| formula | symmetry | system | theory | remark | result |
|---|---|---|---|---|---|
| GaSeS | #1 | neutral V$_{S}$ center (3-fold site), 36-atom simulation cell, with respect to the elemental phases | r2SCAN | - | E$_{form}$ 2.5 eV |
| FeCo$_2$PtNi$_4$ | #99 | neutral Pt$_{Co}$ center, 32-atom simulation cell, with respect to the elemental phases | PBEsol | - | E$_{form}$ -0.1 eV |
| Cu$_4$Zn$_8$Sn | #12 | neutral Sn$_{Cu}$ center, supercell size: 26 atoms | PBEsol | - | electronic DOS in a window of about ±0.4 eV centered on the Fermi energy 0.308 states/eV per atom |
| Zr$_5$In (010) | #65 | 13.6 Å slab | HSE06 | - | electronic DOS in a window of about ±0.2 eV centered on the Fermi energy 1.162 states/eV per atom |
| Pt2PdAl | P4/mbm | - | PBEsol | - | a-axis lattice constant 5.334 angstrom; unit-cell parameter c 4.097 angstrom |
| Ti$_3$Pt$_3$Ge$_2$Si (100) | #44 | 4.2 Å slab | r2SCAN | - | surface energy σ 2.0 J/m2 |
| TiNb$_3$CN$_3$ | #221 | Si$_{C}$ center, sublattice concentration 1/4 | AM05 | doubtful: it includes the strain energy of another functional's geometry | substitution energy 4.1 eV |
| PbGe$_3$SSe$_3$ | #8 | - | HISS | - | theoretical bandgap energy 0.6 eV |
| Fe2Ir | C2/m | (100) surface, 4.2 Å film | PBEsol | - | surface energy σ 3.0 J/m2 |
| ZrRh5In4 | P4/mmm | (110) surface, 9.2 Å film | SOGGA | - | E$_{vac}$ − E$_F$ 4.6 eV |
| Ti$_5$Se$_4$ | #87 | In$_{Ti}$ center (12-fold site), sublattice concentration 1/15 | optB88-vdW | doubtful: it includes the strain energy of another functional's geometry | substitution energy 2.0 eV |
| Nb$_2$GaN (11$\bar{2}$0) | #194 | 7.8 Å slab | optPBE-vdW | doubtful: it includes the strain energy of another functional's geometry | surface energy σ 2.0 J/m2 |
| ScTiPd$_3$Au$_4$ | #8 | - | HSE06 | - | electronic DOS in a window of about ±0.4 eV centered on the Fermi energy 0.377 states/eV per atom; Sc$_2$Pd$_3$Au$_4$–Ti$_2$Pd$_3$Au$_4$ mixing energy (C2/m endmembers as reference) 4.347 meV per atom |
| V$_4$W$_5$ (001) | #12 | 6.5 Å slab | PBEsol | - | E$_{vac}$ − E$_F$ 3.7 eV |
| BaLa$_2$O$_4$ | #63 | P$_{O}$ center (next to 2 Ba and 2 La), 12.5% P doping | r2SCAN | - | a-axis lattice constant 3.590 angstrom; b-axis lattice constant 12.26 angstrom; unit-cell parameter c 12.85 angstrom; mean dopant-site bond length (CN = 4) 3.104 angstrom; ΔV/V (per-atom volumes) 9.714 % |
| MnCo5Ga6 | Immm | neutral Mn-on-Co antisite (site 1 of 3), 24-atom cell | r2SCAN | - | electronic DOS in a window of about ±0.4 eV centered on the Fermi energy 0.472 states/eV per atom; degree of spin polarisation around E$_F$ -8.85 %; net μ$_{spin}$ per cell 15.93 μ_B; highest spin moment of any atom 3.287 μ_B |
| TlO$_3$Cl (11$\bar{2}$0) | #160 | 8.9 Å slab | LDA | - | ionization potential (IP) 6.9 eV |
| La5Pd5Zn2 | C2/m | neutral La vacancy (10-fold site), 36-atom cell, from the pure elements | r2SCAN | - | E$_{form}$ 2.5 eV |
| Zr3SSe5 | P3m1 | Nb substituting for Zr (site 1 of 3), 1 in 12 | HSE06+D3(BJ) | - | theoretical widest band gap in the vicinity of the Fermi level 0.507 eV; theoretical energy of the lowest unoccupied state relative to the highest occupied state 0.000 eV |
| Ba$_2$PI | #166 | neutral V$_{Ba}$ center, supercell size: 28 atoms | r2SCAN+D4 | - | net μ$_{spin}$ per cell 2 μ_B; highest spin moment of any atom 0.474 μ_B |
| Ta4Ru3Al | P4/mmm | (110) surface, 4.2 Å film | HSEsol | - | electronic DOS in a window of about ±0.2 eV centered on the Fermi energy 0.742 states/eV per atom |
| Hf2NiSi2 | P4/mbm | neutral Ni-on-Si antisite, 30-atom cell | r2SCAN | - | mean outward relaxation of the nearest neighbours around the defect -0.014 angstrom; maximum host-atom displacement 0.095 angstrom |
| CsRbK$_2$Cl$_4$ | #10 | neutral V$_{Cl}$ center (next to 1 Cs, 3 K and 2 Rb), supercell size: 32 atoms | r2SCAN | - | theoretical widest band gap in the vicinity of the Fermi level 4.385 eV; theoretical energy of the lowest unoccupied state relative to the highest occupied state 0.555 eV |
| CaZrCu$_2$ | #123 | Ti$_{Zr}$ center, sublattice concentration 1/8 | r2SCAN | - | a-axis lattice constant 3.346 angstrom; unit-cell parameter c 6.908 angstrom; mean dopant-site bond length (CN = 8) 2.652 angstrom; ΔV/V (per-atom volumes) -1.434 % |